| crystal | space group | system | theory | result |
|---|---|---|---|---|
| NbWMo4 | Cmmm | - | vdW-DF-cx | volume 15.8 Å^3/atom |
| orthorhombic Sc2ZrNiCu2Al3 | Amm2, orthorhombic | (100) in-plane biaxial strain of +2.25%, no out-of-plane cell relaxation | DFT-HSE06 | calculated E_gap 0.00 eV |
| orthorhombic Cl3F | Cmc21, orthorhombic | - | HSE06+D3 | m_e* 1.59 m0 |
| KUF6 | R-3 | - | N12 | incompressibility 10 GPa |